hydroxylated (101) face of α-cristobalite SiO₂ with 4.9 OH nm⁻² present as single silanols, band of the wag of CH2 bonded to C and Mo (mixed with the rock of CH3 bonded to C; one mode per cell) at the reacting site after the step O-MoCl4* + AlEt3 → O-MoEtCl3* + AlEt2Cl (earlier: MoCl5 binds at O-H and loses Cl as HCl), 1.6 nm² surface cell
functional: rev-vdW-DF2
remark: not checked against measurements; the product may have lower forms
absolute IR intensity A per cell (E-field perpendicular to the surface): 1.2 km/mol